Simulation summary

PBEsol on r2SCAN+rVV10 geometries run on rutile TiO2 codoped with 1 Mg_Ti and 2 Sb_Ti per 16 f.u., lowest-energy arrangement identified, zero stress, space group Cm (No. 8), axes of the ideal rutile cell with a ≤ b (remark: not checked against measurements; the rutile cell can't hold a distortion that may lower it; its symmetry isn't settled) finished: avg. Mg Born effective charge (BEC, aa component) = 2.45 e, mean Born effective charge Z*bb of Mg = 2.45 e, mean Mg Born charge Z* parallel to the c axis = 2.39 e, avg. O Born effective charge (BEC, aa component) = -2.83 e, mean Born effective charge Z*bb of O = -2.83 e, mean O Born charge Z* parallel to the c axis = -3.41 e
PBEsol on r2SCAN+rVV10 geometries run on a (001) superlattice of rock-salt MgO and ZnO, 2 and 1 cation planes in turn, stress-free, space group I4/mmm, pseudocubic axes a ≤ b (remark: not checked against measurements) finished: avg. Mg Born effective charge (BEC, aa component) = 1.98 e, mean Born effective charge Z*bb of Mg = 1.98 e, mean Mg Born charge Z* parallel to the c axis = 2.07 e, avg. Zn Born effective charge (BEC, aa component) = 2.36 e, mean Born effective charge Z*bb of Zn = 2.36 e, mean Zn Born charge Z* parallel to the c axis = 2.17 e